With G0W0 with the Bethe-Salpeter equation (from r²SCAN), we obtain for KTaO3 (Pm-3m) a G0W0-BSE energy of the first direct exciton of 4.36 eV and a calculated exciton binding energy E_b accounted for in the optical band gap of 0.24 eV.

With G0W0 with the Bethe-Salpeter equation (from r²SCAN), we obtain for Cs2Ti2O5 (R32) a G0W0-BSE energy of the first direct exciton of 4.80 eV.

Calculations on smithsonite (zinc carbonate) (R-3c, No. 167) with G0W0 with the Bethe-Salpeter equation (from r²SCAN) yield a G0W0-BSE energy of the first direct exciton of 6.12 eV and a calculated exciton binding energy E_b accounted for in the optical band gap of 1.75 eV.

With G0W0 with the Bethe-Salpeter equation (from r²SCAN), we obtain for magnesium metasilicate perovskite a G0W0-BSE energy of the first direct exciton of 9.05 eV and a calculated exciton binding energy E_b accounted for in the optical band gap of 0.57 eV.

With G0W0 with the Bethe-Salpeter equation (from r²SCAN), we obtain for H4Li2Sr (Cmmm, No. 65) a G0W0-BSE energy of the first direct exciton of 3.17 eV and a calculated exciton binding energy E_b accounted for in the optical band gap of 0.42 eV.

With G0W0 with the Bethe-Salpeter equation (from r²SCAN), we obtain for B2F2O3Sr (P31m, No. 157) a G0W0-BSE energy of the first direct exciton of 10.07 eV and a calculated exciton binding energy E_b accounted for in the optical band gap of 0.88 eV.

With G0W0 with the Bethe-Salpeter equation (from r²SCAN), we obtain for CsLiCrO4 (cesium lithium chromate) (F-43m, No. 216) a G0W0-BSE energy of the first direct exciton of 2.66 eV and an E_b (lowest singlet exciton, G0W0 QP levels) of 3.35 eV.

Calculations on Nowotny–Juza lithium zinc nitride with G0W0 with the Wannier-Mott model (from r²SCAN) yield a G0W0-BSE energy of the first direct exciton of 1.97 eV.